## hexagonal MoP(10$\bar{1}$0) covered by rhombohedral HgIn(11$\bar{2}$0), lattice match 2
r2SCAN+rVV10 results
work of separation: 1.34 J/m²
shortest distance across: 2.63 Å
contact potential: -1.38 eV

## junction between SiGe (Ge content 65.625%) and Ge on Ge(001)
HSE06 + SOC results
electron barrier from the first layer into the second: 0.179 eV
hole barrier from the first layer into the second: -0.201 eV
calculated first layer's gap: 0.737 eV
calculated second layer's gap: 0.716 eV